Calculated properties

Calculations on interstitial Au in diamond cubic Si (Fd-3m) with DD-RSH-CAM yield a distance from the Au atom to its nearest neighbour, Si (charge +1) of 2.42 Å and a distance from the Au atom to its nearest neighbour, Si (charge 0) of 2.43 Å.
Calculations on the reaction Si-CH3 + HCl → Si-Cl + CH4 of one molecule with one Si-CH3 bond in non-crystalline SiC hydrogenated to 42 at.% H (cell formula Si40C44H60) (search over bonds of this kind, lowest result) with r2SCAN on r2SCAN+rVV10 geometries (remark: barely checked against measurements; the glass is a bond-switching model; probably about 0.2 eV too low, to judge by coupled cluster on molecules) yield a transition-state energy (relative to the free gas and the empty glass) of 1.21 eV.